Relaxed structures from a DFT study of interstitial Pt in Ge4SeS3 (P-1)

They can include metastable forms and reference structures, such as a clean host or a free molecule. Learned potentials proposed many of the starting structures, and made any amorphous part.

A periodic cell (Ge32PtS24Se8, charge +4), relaxed in r2SCAN+rVV10:
65
Lattice="2.3529 -11.3034 -0.0003 -11.5463 -0.0593 -0.0006 -3.515 2.8268 -10.6645" pbc="T T T"
Ge -6.826 -7.467 -9.463
Ge -12.499 -7.577 -9.401
Ge -4.446 -4.639 -9.388
Ge -2.298 -1.727 -9.401
Ge -5.598 0.928 -9.313
Ge -11.521 1.035 -9.327
S -3.346 -7.939 -9.116
S -9.217 -7.811 -9.122
S -6.8 -5.076 -9.118
S -12.559 -5.048 -9.117
Ge -10.41 -4.334 -9.083
S -4.666 -2.229 -9.055
Ge -8.363 -1.681 -9.099
S -13.923 0.634 -9.065
S -8.11 0.568 -9.09
S -10.703 -1.981 -8.852
S -3.879 -5.106 -7.058
S -9.675 -5.031 -7.055
Se -6.264 -7.856 -6.993
Se -0.525 -7.778 -6.898
Se -7.532 -2.24 -6.941
Se -1.917 -2.112 -6.856
S -5.17 0.583 -6.945
S -11.069 0.797 -6.891
Ge -9.559 -7.506 -6.771
Ge -3.714 -7.521 -6.772
Ge -7.264 -4.763 -6.794
Ge -4.978 -1.809 -6.704
Ge -2.784 0.985 -6.659
Ge -1.573 -4.622 -6.644
Ge -8.674 0.971 -6.6
Ge -11.15 -1.495 -6.016
Ge -7.54 -6.851 -4.116
Ge -3.99 -9.646 -4.017
Ge -9.901 -9.446 -3.967
Ge -1.766 -6.817 -4.001
Ge -5.259 -3.939 -4.046
Se -5.029 -6.479 -3.912
Ge -11.151 -3.894 -3.912
Ge -8.85 -1.057 -3.874
Ge -3.19 -1.104 -3.929
S -7.478 -9.203 -3.692
S -8.778 -3.472 -3.741
S -2.937 -3.515 -3.655
Se -12.196 -0.696 -3.715
S -1.646 -9.216 -3.647
Se -10.848 -6.381 -3.629
Se -6.321 -0.852 -3.604
S -7.927 -6.25 -1.679
S -4.543 -9.216 -1.596
S 1.257 -9.177 -1.57
Ge -4.473 -6.932 -1.591
S -2.264 -6.358 -1.587
S -5.851 -3.689 -1.61
S -0.07 -3.494 -1.55
S -9.257 -0.665 -1.518
S -3.42 -0.718 -1.539
Ge -8.315 -3.821 -1.439
Ge -1.149 -9.585 -1.259
Ge -7.012 -9.536 -1.325
Ge -2.469 -3.887 -1.298
Ge -11.603 -1.147 -1.16
Ge -10.335 -6.866 -1.096
Ge -5.745 -1.158 -1.073
Pt -6.013 -5.726 -0.201

A periodic cell (Ge32PtS24Se8, charge +2), relaxed in r2SCAN+rVV10:
65
Lattice="2.3529 -11.3034 -0.0003 -11.5463 -0.0593 -0.0006 -3.515 2.8268 -10.6645" pbc="T T T"
Pt -12.395 -2.751 -10.637
Ge -8.139 -1.696 -9.628
Ge -1.075 -7.458 -9.392
Ge -6.849 -7.438 -9.442
Ge -4.442 -4.655 -9.355
Ge -5.747 1.053 -9.376
Ge -11.458 0.968 -9.331
Ge -10.223 -4.797 -9.246
S -9.22 -7.923 -9.096
S -3.464 -7.834 -9.065
S -6.848 -5.025 -9.082
S -10.526 -2.348 -9.062
S -4.612 -2.193 -9.056
Ge -2.381 -1.666 -9.126
S -8.157 0.684 -9.072
S -12.618 -5.12 -8.954
S -13.888 0.584 -9.042
Se -7.603 -2.179 -7.067
S -3.974 -5.034 -7.001
S -10.967 0.574 -6.979
S -5.233 0.656 -6.994
Se -6.325 -7.842 -6.89
Se -0.557 -7.813 -6.901
S -9.686 -5.118 -6.931
Se -1.811 -2.15 -6.801
Ge -9.576 -7.534 -6.722
Ge -3.793 -7.439 -6.694
Ge -7.316 -4.66 -6.719
Ge -5.14 -1.732 -6.652
Ge -8.562 0.907 -6.674
Ge -1.63 -4.702 -6.594
Ge -10.855 -1.796 -6.624
Ge -2.871 0.987 -6.611
Ge -7.419 -6.946 -4.412
Ge -9.844 -9.565 -4.032
Ge -4.171 -9.496 -3.94
Ge -1.919 -6.729 -3.926
Ge -11.088 -3.839 -3.912
Ge -5.398 -3.819 -3.898
Ge -8.878 -1.156 -3.934
Ge -3.156 -1.021 -3.894
S -7.456 -9.312 -3.759
Se -10.899 -6.38 -3.755
Se -5.027 -6.348 -3.802
Se -12.157 -0.752 -3.718
Se -6.366 -0.72 -3.731
S -1.782 -9.123 -3.647
S -8.726 -3.578 -3.581
S -3.033 -3.427 -3.623
S -7.748 -6.763 -1.732
S -4.637 -9.132 -1.563
S 1.161 -9.133 -1.563
Ge -10.041 -6.926 -1.588
S -2.271 -6.278 -1.587
S -0.097 -3.462 -1.58
S -9.254 -0.744 -1.58
S -5.878 -3.455 -1.5
S -3.48 -0.592 -1.534
Ge -7.044 -9.493 -1.322
Ge -1.282 -9.476 -1.297
Ge -4.676 -6.723 -1.289
Ge -2.459 -3.867 -1.303
Ge -8.328 -3.469 -1.187
Ge -11.626 -1.119 -1.239
Ge -5.855 -1.033 -1.227

A periodic cell (Ge32PtS24Se8), relaxed in r2SCAN+rVV10 with forces of up to 0.29 eV/Å left:
65
Lattice="2.3529 -11.3034 -0.0003 -11.5463 -0.0593 -0.0006 -3.515 2.8268 -10.6645" pbc="T T T"
Ge -6.785 -7.455 -9.424
Ge -1.054 -7.404 -9.435
Ge -10.34 -4.647 -9.369
Ge -2.231 -1.804 -9.433
Ge -11.441 0.983 -9.39
Ge -5.658 1.063 -9.358
Ge -4.51 -4.639 -9.287
Ge -7.971 -1.835 -9.35
S -6.951 -5.051 -9.159
S -4.622 -2.149 -9.172
S -9.159 -7.893 -9.127
S -3.408 -7.789 -9.055
S -10.37 -2.224 -9.07
S -13.829 0.556 -9.111
S -8.052 0.597 -9.07
S -12.758 -5.086 -8.984
S -9.76 -5.068 -7.08
S -5.146 0.639 -7.057
Se -0.49 -7.844 -6.97
S -10.944 0.612 -7.034
Se -6.264 -7.827 -6.927
S -4.575 -4.579 -6.946
Se -7.443 -2.217 -6.882
Se -1.732 -2.197 -6.931
Ge -9.539 -7.443 -6.785
Ge -4.897 -1.883 -6.771
Ge -2.783 0.94 -6.757
Ge -7.278 -4.754 -6.736
Ge -10.804 -1.786 -6.721
Ge -8.57 0.964 -6.717
Ge -3.674 -7.834 -6.623
Ge -1.186 -4.702 -6.58
Pt -3.158 -5.701 -5.509
Ge -9.894 -9.565 -4.024
Ge -4.199 -9.488 -3.967
Ge -7.679 -6.804 -4.044
Ge -11.134 -3.842 -3.98
Ge -8.88 -1.116 -3.99
Ge -3.116 -1.054 -4.005
Ge -5.442 -3.787 -3.877
Ge -1.817 -6.794 -3.832
Se -10.967 -6.4 -3.779
Se -12.14 -0.779 -3.762
S -7.52 -9.201 -3.704
S -1.798 -9.102 -3.684
Se -5.204 -6.33 -3.664
S -8.758 -3.522 -3.665
S -3.036 -3.454 -3.654
Se -6.363 -0.705 -3.745
S -4.626 -9.177 -1.596
S 1.167 -9.143 -1.641
S -8.113 -6.351 -1.632
S -2.318 -6.312 -1.596
S -0.073 -3.468 -1.605
S -9.266 -0.699 -1.604
S -3.498 -0.625 -1.606
S -5.86 -3.474 -1.544
Ge -7.034 -9.585 -1.32
Ge -1.206 -9.539 -1.26
Ge -8.252 -3.929 -1.296
Ge -2.446 -3.867 -1.284
Ge -10.456 -6.793 -1.248
Ge -11.643 -1.108 -1.248
Ge -5.881 -1.039 -1.233
Ge -4.697 -6.788 -1.145

A periodic cell (Ge32PtS24Se8, charge +1, atomic moments summing to 0.7 μB), relaxed in r2SCAN+rVV10 with forces of up to 0.23 eV/Å left:
65
Lattice="2.3529 -11.3034 -0.0003 -11.5463 -0.0593 -0.0006 -3.515 2.8268 -10.6645" pbc="T T T"
Ge -12.606 -7.451 -9.517
Ge -6.866 -7.423 -9.433
Ge -10.269 -4.655 -9.37
Ge -4.55 -4.631 -9.425
Ge -13.742 -1.915 -9.433
Ge -8.004 -1.812 -9.433
Ge -11.366 0.997 -9.363
Ge -5.655 1 -9.401
S -3.438 -7.859 -9.103
S -12.675 -5.074 -9.065
S -10.38 -2.234 -9.089
S -4.589 -2.241 -9.08
S -13.753 0.521 -9.135
S -8.021 0.618 -9.056
S -9.204 -7.887 -9.016
S -6.929 -5.016 -9.049
Se -0.577 -7.862 -6.995
S -3.966 -5.07 -6.991
S -9.784 -5.019 -6.988
S -10.859 0.578 -6.996
S -5.051 0.597 -7.032
Se -6.337 -7.809 -6.912
Ge -3.95 -7.37 -6.881
Se -1.724 -2.19 -6.915
Se -7.515 -2.133 -6.923
Ge -2.647 0.898 -6.815
Ge -7.413 -4.651 -6.659
Ge -1.572 -4.704 -6.702
Ge -10.742 -1.84 -6.702
Ge -4.989 -1.817 -6.69
Ge -8.5 0.934 -6.702
Ge -9.63 -7.407 -6.608
Pt -2.596 -8.462 -5.22
Ge -10.029 -9.493 -3.972
Ge -4.515 -9.47 -4.038
Ge -2.082 -6.355 -4.036
Ge -11.093 -3.865 -3.97
Ge -8.892 -1.137 -3.971
Ge -7.736 -6.799 -3.915
Ge -5.295 -3.803 -3.937
Ge -3.194 -1.02 -3.908
S -1.166 -9.622 -3.786
Se -11.07 -6.384 -3.773
Se -12.214 -0.717 -3.788
Se -6.413 -0.638 -3.778
Se -5.26 -6.313 -3.686
S -8.71 -3.532 -3.67
S -7.438 -9.179 -3.629
S -2.916 -3.573 -3.635
S -4.551 -9.138 -1.674
S 1.228 -9.118 -1.554
S -2.337 -6.392 -1.627
S -8.151 -6.335 -1.579
S -5.817 -3.452 -1.591
S -0.028 -3.465 -1.608
S -9.282 -0.71 -1.614
S -3.491 -0.723 -1.513
Ge -1.208 -9.547 -1.414
Ge -6.973 -9.593 -1.317
Ge 1.028 -6.712 -1.274
Ge -8.21 -3.899 -1.318
Ge -2.414 -3.932 -1.312
Ge -11.674 -1.097 -1.311
Ge -5.892 -1.042 -1.251
Ge -4.696 -6.747 -1.219

A periodic cell (Ge32PtS24Se8, charge +3, atomic moments summing to 0.7 μB), relaxed in r2SCAN+rVV10 with forces of up to 0.10 eV/Å left:
65
Lattice="2.3529 -11.3034 -0.0003 -11.5463 -0.0593 -0.0006 -3.515 2.8268 -10.6645" pbc="T T T"
Ge -12.531 -7.532 -9.405
Ge -6.82 -7.463 -9.434
Ge -4.458 -4.642 -9.356
Ge -2.261 -1.748 -9.38
Ge -11.492 1.005 -9.312
Ge -5.641 0.956 -9.327
S -3.373 -7.912 -9.121
S -9.207 -7.833 -9.098
S -12.596 -5.054 -9.092
S -6.815 -5.069 -9.063
Ge -10.35 -4.466 -9.13
Ge -8.213 -1.723 -9.144
S -13.893 0.614 -9.063
S -8.105 0.594 -9.078
S -4.645 -2.234 -9.041
S -10.603 -2.064 -8.837
Se -6.271 -7.856 -6.972
S -9.69 -5.052 -6.993
S -3.89 -5.092 -7.029
S -5.169 0.598 -6.96
Se -0.527 -7.788 -6.907
Se -7.521 -2.228 -6.878
S -11.031 0.759 -6.889
Ge -3.732 -7.508 -6.767
Se -1.879 -2.126 -6.85
Ge -9.556 -7.5 -6.742
Ge -7.291 -4.75 -6.728
Ge -1.56 -4.642 -6.658
Ge -4.985 -1.799 -6.685
Ge -2.783 0.982 -6.673
Ge -8.628 0.957 -6.634
Ge -11.095 -1.534 -6.073
Ge -7.606 -6.821 -4.081
Ge -5.277 -3.896 -4.058
Ge -4.004 -9.615 -4.045
Ge -9.896 -9.467 -3.972
Ge -1.789 -6.821 -4.032
Se -5.081 -6.44 -3.938
Ge -11.165 -3.885 -3.91
Ge -3.166 -1.099 -3.936
Ge -8.862 -1.045 -3.879
S -7.491 -9.179 -3.668
S -1.657 -9.214 -3.661
Se -10.879 -6.383 -3.658
S -8.795 -3.459 -3.712
Se -12.171 -0.713 -3.724
S -2.947 -3.51 -3.646
Se -6.331 -0.814 -3.643
S -7.989 -6.244 -1.675
S -4.55 -9.209 -1.621
S 1.238 -9.171 -1.58
Ge -4.494 -6.923 -1.631
S -2.281 -6.36 -1.616
S -5.857 -3.64 -1.647
S -0.08 -3.495 -1.545
S -3.428 -0.717 -1.549
S -9.25 -0.65 -1.516
Ge -8.296 -3.825 -1.409
Ge -1.163 -9.584 -1.266
Ge -7.003 -9.52 -1.303
Ge -2.478 -3.898 -1.292
Ge -11.603 -1.14 -1.165
Ge -10.369 -6.844 -1.138
Ge -5.774 -1.152 -1.13
Pt -5.971 -5.757 -0.192

A periodic cell (Ge32PtS24Se8, charge +4), relaxed in r2SCAN+rVV10 with forces of up to 0.15 eV/Å left:
65
Lattice="2.3529 -11.3034 -0.0003 -11.5463 -0.0593 -0.0006 -3.515 2.8268 -10.6645" pbc="T T T"
Ge -1.054 -7.557 -9.453
Ge -6.979 -7.285 -9.543
Ge -4.432 -4.646 -9.391
Ge -2.275 -1.862 -9.365
Ge -5.628 0.922 -9.378
S -9.437 -7.176 -9.297
Ge -10.16 -4.931 -9.264
Ge -11.395 0.652 -9.308
S -3.444 -7.957 -9.162
S -12.47 -5.14 -9.18
S -6.783 -4.958 -9.091
S -4.651 -2.258 -9.077
Ge -8.477 -1.639 -9.066
S -13.803 0.472 -9.115
S -8.093 0.593 -9.122
S -10.79 -1.754 -8.958
Se -6.411 -7.79 -7.067
S -3.847 -5.127 -7.083
Se -0.601 -7.82 -6.953
S -9.758 -4.826 -6.993
S -5.114 0.572 -7.019
Se -7.57 -2.161 -6.931
S -11.08 0.773 -6.901
Ge -3.828 -7.535 -6.825
Ge -9.671 -7.309 -6.831
Se -1.912 -2.205 -6.84
Ge -7.319 -4.683 -6.743
Ge -1.509 -4.72 -6.72
Ge -4.981 -1.807 -6.739
Ge -2.726 0.941 -6.728
Ge -8.699 1.049 -6.609
Ge -11.144 -1.56 -6.008
Ge -4.027 -9.673 -4.07
Ge -7.644 -6.838 -4.106
Ge -10.001 -9.478 -4.012
Ge -1.84 -6.85 -4.017
Ge -5.326 -3.956 -4
Ge -3.241 -1.152 -3.961
Se -5.134 -6.485 -3.892
Ge -11.221 -3.921 -3.913
Ge -8.892 -1.079 -3.902
S -7.562 -9.208 -3.793
Se -12.249 -0.726 -3.753
S -1.687 -9.249 -3.678
S -2.996 -3.556 -3.653
S -8.836 -3.492 -3.731
Se -10.926 -6.411 -3.637
Se -6.37 -0.869 -3.626
S -4.625 -9.226 -1.667
S 1.195 -9.219 -1.606
Ge -4.573 -6.941 -1.566
S -2.353 -6.392 -1.603
S -8.018 -6.285 -1.646
S -5.905 -3.755 -1.559
S -0.117 -3.533 -1.567
S -9.314 -0.666 -1.566
S -3.461 -0.744 -1.575
Ge -7.108 -9.562 -1.449
Ge -8.371 -3.856 -1.44
Ge -1.209 -9.618 -1.294
Ge -2.521 -3.923 -1.303
Ge -0.111 -1.117 -1.2
Ge -10.399 -6.909 -1.088
Ge -5.795 -1.169 -1.079
Pt -6.128 -5.801 -0.099

A periodic cell (Ge32PtS24Se8, charge +4), relaxed in r2SCAN+rVV10 with forces of up to 0.14 eV/Å left:
65
Lattice="2.3529 -11.3034 -0.0003 -11.5463 -0.0593 -0.0006 -3.515 2.8268 -10.6645" pbc="T T T"
Ge -10.409 -4.491 -9.472
Ge -7.933 -1.77 -9.46
Ge -1.005 -7.801 -9.436
Ge -6.767 -7.499 -9.446
Ge -4.483 -4.729 -9.38
Ge -13.636 -2.117 -9.276
Ge -5.694 0.945 -9.251
S -9.206 -7.901 -9.158
S -12.878 -4.368 -9.224
S -4.396 -2.268 -9.158
S -3.39 -7.971 -9.104
S -6.893 -5.079 -9.133
S -10.262 -2.15 -9.117
S -8.099 0.611 -9.074
Ge -11.921 1.172 -9.035
S -14.224 1.067 -8.918
S -9.811 -4.979 -7.133
S -10.967 0.616 -7.058
Se -6.313 -7.835 -6.955
S -3.997 -5.027 -7.025
Se -7.386 -2.215 -7.011
Se -0.685 -7.532 -6.911
Se -1.725 -1.848 -6.89
Ge -7.395 -4.732 -6.794
Ge -1.661 -4.491 -6.771
Ge -10.703 -1.791 -6.768
S -5.327 0.611 -6.844
Ge -3.789 -7.44 -6.731
Ge -9.717 -7.329 -6.667
Ge -4.909 -1.792 -6.7
Ge -8.535 0.971 -6.75
Ge -3.198 1.324 -5.902
Ge -7.588 -6.915 -4.054
Ge -4.331 -9.528 -3.99
Ge -2.003 -6.605 -4.011
Ge -11.048 -3.89 -4.047
Ge -5.272 -3.908 -4.017
Ge -8.883 -1.188 -3.958
Ge -9.9 -9.483 -3.941
Ge -3.206 -1.088 -3.888
S -1.899 -9.067 -3.765
Se -10.981 -6.382 -3.842
S -8.662 -3.6 -3.764
Se -12.239 -0.706 -3.804
Se -5.122 -6.428 -3.734
Se -6.42 -0.75 -3.719
S -7.513 -9.285 -3.571
S -2.945 -3.462 -3.571
S -4.593 -9.214 -1.59
S 1.095 -9.104 -1.608
S -8.088 -6.382 -1.645
S -2.276 -6.345 -1.604
Ge -8.064 -4.096 -1.575
S -5.841 -3.555 -1.607
S 0.049 -3.405 -1.613
S -3.577 -0.643 -1.562
S -9.367 -0.907 -1.522
Ge 1.006 -6.708 -1.374
Ge -0.266 -0.983 -1.376
Ge -1.279 -9.523 -1.327
Ge -6.946 -9.6 -1.16
Ge -4.656 -6.789 -1.218
Ge -2.384 -3.98 -1.162
Ge -5.961 -1.08 -1.237
Pt -9.59 -2.973 -0.075

A periodic cell (Ge32PtS24Se8, charge +3, atomic moments summing to 0.7 μB), relaxed in r2SCAN+rVV10:
65
Lattice="2.3529 -11.3034 -0.0003 -11.5463 -0.0593 -0.0006 -3.515 2.8268 -10.6645" pbc="T T T"
Ge -8.057 -1.796 -9.55
Ge -1.07 -7.392 -9.436
Ge -6.938 -7.336 -9.404
Ge -10.278 -4.677 -9.362
Ge -13.715 -1.808 -9.433
Ge -11.554 1.091 -9.386
Ge -5.651 1.08 -9.42
Ge -4.497 -4.683 -9.328
S -8.098 0.65 -9.164
S -9.295 -7.809 -9.063
S -3.463 -7.844 -9.086
S -12.669 -5.043 -9.082
S -4.539 -2.25 -9.124
S -10.378 -2.225 -9.113
S -6.915 -4.97 -8.976
S -13.892 0.623 -9.039
S -3.95 -5.059 -6.978
S -9.806 -5 -6.968
Se -7.436 -2.074 -6.995
S -10.953 0.624 -7.018
S -5.246 0.569 -7.036
Se -6.371 -7.752 -6.906
Se -0.637 -7.76 -6.926
Se -1.669 -2.129 -6.942
Ge -8.745 1.166 -6.949
Ge -10.723 -1.837 -6.777
Ge -4.887 -1.845 -6.814
Ge -3.784 -7.454 -6.707
Ge -9.681 -7.412 -6.655
Ge -1.561 -4.67 -6.696
Ge -7.464 -4.649 -6.579
Ge -2.836 1.04 -6.633
Pt -7.384 -0.023 -5.395
Ge -9.914 -9.556 -3.968
Ge -1.992 -6.696 -3.977
Ge -11.177 -3.924 -4
Ge -9.205 -1.054 -3.974
Ge -7.737 -6.696 -3.949
Ge -5.323 -3.932 -3.944
Ge -3.148 -1.091 -3.911
Se -11.008 -6.451 -3.757
Se -5.194 -6.477 -3.765
S -8.813 -3.383 -3.758
Se -11.894 -0.794 -3.778
Ge -3.999 -9.856 -3.704
S -1.836 -9.132 -3.703
S -2.977 -3.482 -3.695
S -7.607 -9.068 -3.639
Se -5.92 -0.986 -3.584
S -4.64 -9.236 -1.593
S 1.135 -9.159 -1.604
S -2.328 -6.307 -1.603
S -8.146 -6.249 -1.613
S -0.006 -3.538 -1.611
S -9.179 -0.631 -1.641
S -5.779 -3.637 -1.515
S -3.342 -0.703 -1.495
Ge -7.078 -9.535 -1.317
Ge -4.686 -6.74 -1.31
Ge 1.041 -6.712 -1.265
Ge -2.411 -3.889 -1.332
Ge -8.242 -3.846 -1.342
Ge -11.569 -1.187 -1.258
Ge -1.208 -9.577 -1.243
Ge -5.677 -1.275 -0.868

A periodic cell (Ge32PtS24Se8, charge +3, atomic moments summing to 0.7 μB), relaxed in r2SCAN+rVV10:
65
Lattice="2.3529 -11.3034 -0.0003 -11.5463 -0.0593 -0.0006 -3.515 2.8268 -10.6645" pbc="T T T"
Pt -3.788 -2.907 -10.626
Ge -1.192 -7.261 -9.484
Ge -6.807 -7.559 -9.431
Ge -13.445 -1.839 -9.439
Ge -11.386 0.963 -9.361
Ge -10.219 -4.646 -9.332
Ge -7.957 -1.91 -9.333
Ge -5.584 0.638 -9.342
S -3.643 -7.134 -9.226
Ge -4.355 -4.882 -9.199
S -9.192 -7.931 -9.127
S -6.677 -5.101 -9.134
S -13.779 0.504 -9.134
S -7.995 0.491 -9.09
S -12.563 -4.995 -9.003
S -10.447 -2.272 -9.007
S -5.133 -1.734 -9.042
Se -0.6 -7.796 -7.042
S -9.623 -5.126 -7.023
Se -1.808 -2.112 -6.976
S -10.874 0.563 -6.995
Se -6.347 -7.868 -6.931
S -4.003 -4.798 -6.919
S -5.212 0.777 -6.943
Ge -9.6 -7.537 -6.783
Ge -3.887 -7.277 -6.761
Se -7.614 -2.231 -6.808
Ge -7.27 -4.754 -6.688
Ge -10.803 -1.822 -6.668
Ge -8.472 0.886 -6.719
Ge -2.808 1.014 -6.708
Ge -1.565 -4.597 -6.645
Ge -5.131 -1.644 -6.531
Ge -9.815 -9.726 -4.033
Ge -4.218 -9.519 -3.971
Ge -7.674 -6.91 -4.005
Ge -1.96 -6.789 -4.018
Ge -11.137 -3.965 -3.932
Ge -5.505 -3.874 -3.904
Ge -8.943 -1.162 -3.915
Ge -3.13 -1.031 -3.892
Se -10.982 -6.498 -3.84
S -1.813 -9.159 -3.728
Se -5.225 -6.391 -3.66
S -3.1 -3.457 -3.693
Se -6.415 -0.748 -3.738
S -7.48 -9.294 -3.638
S -8.804 -3.585 -3.583
Se -12.143 -0.902 -3.54
S -4.597 -9.23 -1.569
S 1.128 -9.196 -1.633
S -8.155 -6.435 -1.572
S -2.344 -6.251 -1.614
Ge -10.393 -6.972 -1.523
S -0.145 -3.716 -1.495
S -5.927 -3.572 -1.528
S -9.21 -0.775 -1.528
S -3.566 -0.628 -1.545
Ge -1.348 -9.534 -1.393
Ge -2.618 -3.837 -1.408
Ge -8.289 -4 -1.267
Ge -6.982 -9.652 -1.25
Ge -5.945 -1.11 -1.225
Ge -4.699 -6.842 -1.141
Ge -11.536 -1.217 -0.97

A periodic cell (Ge32PtS24Se8, charge +2), relaxed in r2SCAN+rVV10 with forces of up to 0.14 eV/Å left:
65
Lattice="2.3529 -11.3034 -0.0003 -11.5463 -0.0593 -0.0006 -3.515 2.8268 -10.6645" pbc="T T T"
Ge -7.978 -1.795 -9.483
Ge -6.902 -7.384 -9.42
Ge -1.226 -7.322 -9.425
Ge -4.584 -4.614 -9.384
Ge -2.193 -2.006 -9.42
Ge -11.276 1.003 -9.363
Ge -10.294 -4.697 -9.342
Ge -5.966 1.486 -9.339
S -4.598 -2.174 -9.178
S -13.702 0.45 -9.152
S -9.247 -7.915 -9.06
S -6.98 -4.964 -9.07
S -10.351 -2.257 -9.133
S -8.121 0.719 -9.087
S -12.713 -5.013 -9.032
S -3.619 -7.564 -8.912
S -5.211 0.711 -7.269
Se -0.624 -7.734 -6.959
S -9.776 -5.065 -6.978
S -4.077 -4.863 -6.964
Se -7.524 -2.11 -6.976
S -10.906 0.556 -6.985
Se -6.47 -7.752 -6.89
Se -1.686 -2.097 -6.903
Ge -5.019 -1.721 -6.855
Ge -10.68 -1.854 -6.763
Ge -9.64 -7.48 -6.682
Ge -7.394 -4.658 -6.688
Ge -2.904 1.119 -6.737
Ge -1.684 -4.63 -6.63
Ge -8.568 1.041 -6.643
Ge -4.005 -7.24 -6.493
Ge -3.019 -1.212 -4.284
Ge -10.924 -3.982 -4.051
Ge -1.996 -6.688 -3.966
Ge -5.27 -3.843 -3.982
Ge -8.937 -1.238 -3.957
Ge -10.038 -9.635 -3.857
Ge -4.339 -9.465 -3.932
Ge -7.758 -6.838 -3.944
S -1.938 -9.111 -3.779
Se -10.975 -6.505 -3.779
Se -5.229 -6.368 -3.735
S -8.56 -3.618 -3.729
S -2.87 -3.532 -3.711
Se -6.488 -0.681 -3.731
S -7.651 -9.263 -3.609
Se -12.285 -0.822 -3.29
S -3.724 -0.514 -1.89
S -4.743 -9.147 -1.555
S 0.996 -9.141 -1.557
S -8.094 -6.419 -1.578
S -2.324 -6.359 -1.596
S 0.314 -3.87 -1.582
S -5.73 -3.531 -1.604
S -9.184 -0.779 -1.493
Ge -1.444 -9.393 -1.437
Ge -7.129 -9.568 -1.254
Ge 1.039 -6.731 -1.261
Ge -8.112 -4.008 -1.347
Ge -2.212 -3.777 -1.341
Ge -4.677 -6.709 -1.238
Ge -5.963 -1.145 -1.234
Pt -1.671 -1.168 -0.939
Ge -10.986 -1.843 -0.6

A periodic cell (Ge32PtS24Se8, charge +1, atomic moments summing to 0.7 μB), relaxed in r2SCAN+rVV10 with forces of up to 0.28 eV/Å left:
65
Lattice="2.3529 -11.3034 -0.0003 -11.5463 -0.0593 -0.0006 -3.515 2.8268 -10.6645" pbc="T T T"
Ge -6.896 -7.439 -9.521
Ge -1.096 -7.4 -9.417
Ge -2.236 -1.792 -9.416
Ge -8.03 -1.746 -9.394
Ge -11.398 0.967 -9.358
Ge -5.633 1.02 -9.388
Ge -10.242 -4.698 -9.299
Ge -4.474 -4.677 -9.34
S -6.905 -4.957 -9.184
S -9.269 -7.921 -9.145
S -10.39 -2.258 -9.071
S -4.621 -2.256 -9.085
S -13.785 0.576 -9.091
S -8.043 0.718 -9.078
S -3.493 -7.898 -9.02
S -12.649 -5.044 -9.042
Se -0.583 -7.78 -6.957
Se -6.728 -7.359 -6.999
S -9.654 -5.112 -6.958
S -3.927 -5.108 -6.972
S -10.82 0.561 -6.976
S -5.056 0.564 -7.047
Se -1.765 -2.112 -6.918
Se -7.575 -1.983 -6.886
Ge -7.283 -4.705 -6.78
Ge -9.478 -7.532 -6.726
Ge -1.593 -4.635 -6.682
Ge -10.788 -1.84 -6.707
Ge -5.007 -1.812 -6.737
Ge -8.423 0.685 -6.721
Ge -2.716 1.008 -6.744
Ge -3.481 -7.502 -6.637
Pt -5.339 -8.649 -5.463
Ge -9.935 -9.572 -3.989
Ge -11.145 -3.903 -3.97
Ge -5.318 -3.897 -4.009
Ge -3.076 -1.142 -3.991
Ge -7.815 -6.735 -3.873
Ge -2.003 -6.741 -3.948
Ge -8.925 -1.119 -3.942
Ge -4.026 -9.703 -3.776
S -1.787 -9.178 -3.668
Se -11.044 -6.442 -3.748
Se -5.28 -6.447 -3.702
S -8.762 -3.51 -3.662
S -2.945 -3.548 -3.674
Se -12.123 -0.793 -3.739
Se -6.356 -0.81 -3.723
S -7.573 -9.144 -3.621
S -4.636 -9.222 -1.564
S 1.119 -9.161 -1.596
S -8.186 -6.322 -1.553
S -2.364 -6.34 -1.592
S -5.813 -3.562 -1.619
S -0.052 -3.516 -1.585
S -9.277 -0.704 -1.586
S -3.467 -0.715 -1.599
Ge -7.067 -9.609 -1.261
Ge -1.234 -9.609 -1.267
Ge -8.229 -3.896 -1.3
Ge -2.444 -3.909 -1.298
Ge -4.7 -6.795 -1.178
Ge 0.983 -6.735 -1.239
Ge -5.825 -1.173 -1.193
Ge -0.114 -1.1 -1.231

A periodic cell (Ge32PtS24Se8, charge +1, atomic moments summing to 0.7 μB), relaxed in r2SCAN+rVV10 with forces of up to 0.21 eV/Å left:
65
Lattice="2.3529 -11.3034 -0.0003 -11.5463 -0.0593 -0.0006 -3.515 2.8268 -10.6645" pbc="T T T"
Ge -1.096 -7.375 -9.52
Ge -8.067 -1.762 -9.523
Ge -4.492 -4.668 -9.357
Ge -10.356 -4.6 -9.424
Ge -2.221 -1.782 -9.441
Ge -11.395 0.988 -9.351
Ge -6.915 -7.372 -9.165
Ge -5.561 0.909 -9.228
S -3.445 -7.962 -9.052
S -9.167 -7.871 -9.054
S -6.918 -5.06 -9.058
S -12.742 -5.026 -9.088
S -4.606 -2.262 -9.093
S -10.437 -2.178 -9.105
S -13.784 0.601 -9.088
S -7.998 0.677 -9.036
Se -0.568 -7.793 -6.992
S -3.984 -5.076 -7.011
S -9.825 -5.004 -7.035
Se -7.521 -2.144 -6.999
S -10.897 0.598 -7.01
Se -1.755 -2.128 -6.932
S -5.054 0.539 -6.928
Se -6.332 -7.811 -6.826
Ge -3.8 -7.447 -6.661
Ge -1.604 -4.662 -6.701
Ge -4.981 -1.89 -6.715
Ge -10.777 -1.823 -6.714
Ge -2.667 0.991 -6.71
Ge -9.666 -7.379 -6.637
Ge -7.482 -4.636 -6.645
Ge -8.554 0.946 -6.643
Ge -4.146 -9.525 -3.981
Ge -8.842 -1.097 -3.968
Ge -3.067 -1.134 -3.964
Ge -10.022 -9.505 -3.937
Ge -1.974 -6.774 -3.924
Ge -7.778 -6.718 -3.902
Ge -11.196 -3.826 -3.909
Ge -5.375 -3.836 -3.947
Se -12.066 -0.72 -3.841
S -7.653 -9.126 -3.654
Se -11.018 -6.37 -3.743
Se -5.258 -6.353 -3.712
S -2.972 -3.583 -3.738
S -8.789 -3.501 -3.654
Se -6.281 -0.727 -3.695
S -1.787 -9.215 -3.59
S -4.7 -9.151 -1.643
S -2.339 -6.414 -1.588
S -5.882 -3.457 -1.553
S -0.14 -3.398 -1.557
S -2.933 -1.115 -1.573
S -9.226 -0.66 -1.637
S 1.021 -9.085 -1.543
S -8.14 -6.322 -1.545
Ge -7.058 -9.583 -1.336
Ge -4.694 -6.752 -1.263
Ge 1.027 -6.671 -1.253
Ge -8.26 -3.906 -1.296
Ge -2.556 -3.72 -1.34
Ge -0.229 -0.975 -1.314
Ge -1.401 -9.204 -1.226
Ge -6.273 -1.068 -1.208
Pt -4.364 -0.019 -0.099
